At the HSE level, DB_As + F (As back-bonded to 2 Ga and 1 In) near the Al2O3/In0.5Ga0.5As(110) interface (1.0 Å into the In0.5Ga0.5As from interface 2, the lower (110) face of In0.5Ga0.5As against Al2O3) (remark: one site in one model; a lower structure may be missing; the passivant also bonds to other atoms; the passivant doesn't stay bonded at the defect; the defect moves or rebonds away from this site; this method missed its lab check) shows a defect transition level (0/-2) above EV of In0.5Ga0.5As of 0.27 eV.